At the RPBE at r2SCAN's lattice level, a complex of an Al substitutional and the Li interstitial in diamond cubic Si (q = 0, C3v) shows a bond length Li-Al (at the defect, 64-site cell, one k-point) of 2.446 Å and a mean distance from Al to 4 Si neighbours (for the defect's Al, 64-site cell, one k-point) of 2.433 Å.